Calculated properties

formula, symmetry, case, method, remark, result
monoclinic ZrO2, P21/c, "F on O's site next to interstitial H, charge +1, spin 1/2, on the O site with 3 Zr at a mean 2.09 Å, about C1 symmetry, nucleus: Zr with 7 O at 2.08 to 2.25 Å, 3.25 Å from the atom with the most spin", DD-PBE0 on HSE06 geometries, not checked against measurements; this charge is never the stable one, quadrupole interaction constant eQV_zz/h for zirconium-91 -14.9 MHz
ordered Hf0.5Zr0.5O2, Pc, "Si on the Hf site, polar orthorhombic phase, Hf and Zr in alternate (001) planes, charge +1, spin 1/2, about C1 symmetry, nucleus: Zr with 7 O at 2.03 to 2.27 Å, 3.73 Å from the atom with the most spin", PBEsol on HSE06 geometries, -, quadrupole interaction constant eQV_zz/h for zirconium-91 -28.7 MHz; integrated spin magnetization in the atom's Voronoi volume 0.000 electrons